First-principles data

When the gas-phase formation of Ti(NH<sub>2</sub>)<sub>3</sub>F and HF from Ti(NH<sub>2</sub>)<sub>2</sub>F<sub>2</sub> and NH<sub>3</sub> by protonolysis is calculated with ωB97M-V//ωB97X-D3(BJ) (remark: this method missed its lab check on transition metals' reaction enthalpies), the ΔH<sub>r</sub>(T = 298 K) is 104.0 kJ mol⁻¹, the reaction Gibbs free energy (T = 100 °C, p = 1 bar) is 108.3 kJ mol⁻¹, the reaction Gibbs free energy (T = 200 °C, p = 1 bar) is 108.9 kJ mol⁻¹, the reaction Gibbs free energy (T = 300 °C, p = 1 bar) is 109.2 kJ mol⁻¹ and the reaction Gibbs free energy (T = 400 °C, p = 1 bar) is 109.3 kJ mol⁻¹.

When the gas-phase abstraction Pt(CH3)2(cod) + O → Pt(cyclo[CH2CH2CHCHCH2CHCHCH])(CH3)2 + OH (cod: 1,5-cyclooctadiene) is calculated with PW6B95-D3(BJ)//ωB97X-D3(BJ) (remark: the same calculation in ωB97M-V missed its lab check on transition metals' reaction enthalpies), the ΔH<sub>r</sub>(T = 298 K) is -62.7 kJ mol⁻¹.